According to PBE+U, the lithium titanium vanadium oxide LiTiV2O6 (Cm) has a magnetic moment per atom of 0.3 μB/atom.

According to PBEsol, the iron cobalt lead silicide Fe2Co4PbSi (R-3m) (+1% biaxial strain in the (0001) plane, other dimensions held) has a magnetic moment per atom of 1.2 μB/atom.

At the PBE+D3(BJ) level, the tungsten vanadium sulfide WVS4 (P-6m2) (-1.5% biaxial strain in the (10-10) plane) shows a magnetic moment per atom of 0.1 μB/atom.

At the r2SCAN level, dicobalt silicide (Fm-3m) (spins ferromagnetic) shows a magnetic moment per atom of 0.4 μB/atom.

At the PBE level, FePt2NiSi2 (R-3m) shows a magnetic moment per atom of 0.5 μB/atom.

According to LDA, the molybdenum iron selenide Mo4FeSe8 (F-43m) has a magnetic moment per atom of 0.2 μB/atom.

At the PBE level, the strontium cobalt oxide SrCo2O3 (Cmmm) shows a magnetic moment per atom of 0.6 μB/atom.

At the PBEsol level, Co2Pd (P-3m1) shows a magnetic moment per atom of 1.2 μB/atom.

According to rev-vdW-DF2, B2Fe5P (I4/mcm) (+3% biaxial strain in the (001) plane) has a magnetic moment per atom of 1.0 μB/atom. When unstrained B2Fe5P (tetragonal, I4/mcm) is measured, the saturation moment per atom is 1.08 μB (extrapolated to 0 K).

At the LDA level, the chromium lead phosphide Cr3PbP (P-42_1m) (remark: doubtful) shows a magnetic moment per atom of 0.2 μB/atom.

At the PBE+U level, Cs2V2Sb2O7 (P-3m1) shows a magnetic moment per atom of 0.0 μB/atom.

At the PBEsol level, the Ti-Fe-Sn compound Ti3Fe3Sn2 (P-6m2) shows a magnetic moment per atom of 0.6 μB/atom.